{"formula": "amorphous In-Ga-Zn oxide (In:Ga:Zn = 4:2:3)", "case": "O atom (bonded to 1 In, 1 Ga and 1 Zn; 3.22 Å from the defect) at an O vacancy holding one H (charge -1; as H on metal; the missing O was bonded to 1 In, 1 Ga and 1 Zn; nearest metals Ga at 1.4 Å, In at 1.8 Å, Zn at 2.2 Å, In at 3.2 Å and Zn at 3.3 Å)", "xc": "r2SCAN meta-GGA", "remark": "not checked against measurements; a learned potential made the glass; it may ionize in a larger cell; metals trap two of the electrons, and in HSE06 such forms are almost never as stable as charge +1; without the cell's charged background, about 0.2 eV higher per unit of positive charge; with the core hole its sign may differ", "O 1s XPS binding energy shift (initial-state approximation) referenced to the mean of all O sites in the defect-free film [eV]": -0.10, "O 1s BE shift (initial state only, same atom, defective minus pristine) [eV]": 0.12}
{"formula": "β-Si₃N₄(0001) with 6.0 OH/nm² and 6.0 NH/nm²", "case": "MoO2Cl2 adsorbed on a full inhibitor layer of bis(dimethylamino)dimethylsilane (bound by SiMe2(NMe2)2 + H* → SiC4H12N* + C2H7N; 2.0 per nm²), less one molecule per cell,, 1.50 nm² cell", "xc": "HSE06-D3(BJ)//r2SCAN+rVV10", "remark": "not checked against measurements; the slab has a lower form", "energy change on adsorption of the intact molecule (negative if bound) [eV]": -1.04}
{"formula": "thermal ALD of IrAl on Al/Ir-terminated IrAl(110) from Ir(C2H4)2Cp, then AlI3, then H2", "case": "doses: 10 Pa for 2 s then 100 Pa for 10 s then 100 Pa for 10 s, with 5 s purges", "xc": "a mean-field microkinetic model on optB88-vdW//rev-vdW-DF2 (worse than guessing on published processes)", "remark": "this model missed its lab check; the model has no sink for the precursor's carbon, so any that stays limits growth; self-limited growth", "net Al atom uptake per ALD cycle at 200 °C [atoms/nm²]": 2.1, "net Ir atom uptake per ALD cycle at 200 °C [atoms/nm²]": 2.1, "net Al atom uptake per ALD cycle at 300 °C [atoms/nm²]": 2.7, "net Ir atom uptake per ALD cycle at 300 °C [atoms/nm²]": 2.7}
{"formula": "SiO2 on Si0.5Ge0.5(001) strained to Si", "case": "Si dangling bond (backed by two Si and one Ge, a model of the Pb1 centre) near the interface, 1.0 Å into the Si0.5Ge0.5 from interface 1, total charge +1, reaction: Si-H → bare Si + H in a nearby bond", "xc": "HISS", "remark": "one path at one site in one model; the same calculation in HSE06 missed its lab check", "activation energy for the reverse reaction, E_a,r [eV]": 0.73}
{"formula": "exchange reaction Si(CH₃)₄(g) + AlCl₃(g) → SiCl(CH₃)₃(g) + Al(CH₃)Cl₂(g)", "xc": "transition-state theory with Eckart tunneling on r2SCAN-D4//ωB97X-D3(BJ)", "remark": "not checked against measurements", "log10 k at 100 °C (high-pressure limit, k in cm³ molecule⁻¹ s⁻¹)": -29.0, "log10 k at 200 °C (high-pressure limit, k in cm³ molecule⁻¹ s⁻¹)": -25.9, "log10 k at 300 °C (high-pressure limit, k in cm³ molecule⁻¹ s⁻¹)": -23.9, "log10 k at 400 °C (high-pressure limit, k in cm³ molecule⁻¹ s⁻¹)": -22.4}
{"formula": "gas-phase reaction Ta(NtBu)(NEtMe)3 + SiH4 → Ta(NtBu)H(NEtMe)2 + SiH3(NEtMe)", "xc": "PBE0-D3(BJ)", "remark": "not checked against measurements; the saddle lies below the separated products", "apparent enthalpy barrier of the single step at 298 K, relative to infinitely separated reactants [kJ/mol]": 32.8, "S(TS) − ΣS(separated reactants) at 298 K and 1 bar, one step [J/(mol K)]": -177}
{"formula": "an interstitial O2 molecule in amorphous In-Zn oxide (In:Zn = 5:1)", "case": "at a site beside a void where it rests at charge 0 as a triplet O2 molecule, with O bonded to no metal, and O bonded to no metal", "xc": "r2SCAN meta-GGA", "remark": "a learned potential made the glass; not checked against measurements, and a related check on crystals missed; one site in one model", "E_CBM - E(0/2-) [eV]": 0.31}
{"formula": "CHNC(CH₃)NC* + O* → CNC(CH₃)NC* + OH* on Co(0001)", "xc": "harmonic transition-state theory on rev-vdW-DF2", "remark": "this method missed its lab check on barriers", "200 °C forward rate constant per site at unit coverages, log10(k/s⁻¹)": 3.9, "300 °C forward rate constant per site at unit coverages, log10(k/s⁻¹)": 5.7, "400 °C forward rate constant per site at unit coverages, log10(k/s⁻¹)": 7.0, "common logarithm of the rate constant of the back reaction in s⁻¹ per site, at 300 °C and unit coverages": 2.4}
{"formula": "the reaction H2* → 2 H* on Ru(0001) precovered with 1.3 dmpd per nm²", "case": "1.59 nm² cell, dmpd: 2,4-dimethylpentadienyl", "xc": "rev-vdW-DF2", "remark": "not checked against measurements", "surface reaction energy ΔE, each adsorbate in its own cell [eV]": -0.59}
{"formula": "gas-phase oxidative addition Rh(acac) + N2H4 → Rh(acac)(NH2)2", "case": "acac: acetylacetonate", "xc": "ωB97X-D3(BJ)", "interatomic distance across the former N–N bond in the product [Å]": 2.71, "residual Mayer bond order of the cleaved N-N bond in the product": 0.00, "product Rh-N bond length (bond formed by the reaction) [Å]": 1.88, "Rh–N Mayer bond order in the product (new bond)": 1.13, "Hirshfeld charge on Rh in the product [e]": 0.42}
{"formula": "bare Si₀.₅Ge₀.₅(100) slab with surface dimers buckled in a p(2 × 2) pattern", "case": "Cl atom (bonded to Si of the surface) of reacted SiHCl3 (split into Cl2HSi (on Ge) and Cl (on Si)), coverage 0.82 per nm²", "xc": "HSE06 ΔSCF on r2SCAN+rVV10 geometries", "remark": "not checked against measurements; one random arrangement of the alloy; other products may be lower", "ΔBE(Cl 2p3/2) vs. Cl bonded to Si in SiHCl₃(g) [eV]": -2.75}
{"formula": "gas-phase dissociation MoCl2(NCMe)2 → MoCl2(NCMe) + MeCN", "case": "NCMe: acetonitrile", "xc": "PBE0-D3(BJ)//ωB97X-D3(BJ)", "remark": "not checked against measurements", "dissociation energy at 0 K [eV]": 0.67}